We ran GGA-PBEsol on NiAg (space group P-6m2) and found that its D(E<sub>F</sub>) is 0.897 states/eV per atom and its mean Fermi velocity ⟨v<sub>F</sub>⟩ is 3.277 10⁵ m/s.
In experiments on Cu (Fm-3m), the shear modulus is 48.3 GPa (293 K, 99.9% purity), the Young's modulus is 130 GPa (soft), the C11 is 168.4 GPa (fcc) and the C12 is 119.9 GPa (single crystal, 298 K). When cubic copper (Cu) (space group Fm-3m, No. 225) is calculated with r²SCAN, the D(E<sub>F</sub>) is 0.286 states/eV per atom, the mean Fermi velocity ⟨v<sub>F</sub>⟩ is 11.43 10⁵ m/s, the VRH shear modulus G is 57.71 GPa, the modulus of elasticity (Hill average) is 154.9 GPa, the elastic stiffness constant C<sub>11</sub> is 202.2 GPa and the elastic stiffness constant C<sub>12</sub> is 144.9 GPa.
We ran GGA-PBE on orthorhombic PtCo<sub>2</sub>GaAl<sub>2</sub> (space group Cmmm, No. 65) and found that its D(E<sub>F</sub>) is 0.334 states/eV per atom.
When MoP (space group P63/mmc) is calculated with GGA-PBE (remark: doubtful), the D(E<sub>F</sub>) is 0.459 states/eV per atom.